{"compound": "O vacancy with added N near the amorphous Al2O3/amorphous InGaZn4O7 interface", "system": "6.4 Å into the a-InGaZn4O7 from interface 1", "method": "DFT-HSE06", "remark": "one site in one model; a metastable level; the glass itself may hold the carrier; this method missed its lab check", "0/-1 CTL referenced to the VBM of amorphous InGaZn4O7 [eV]": 0.92}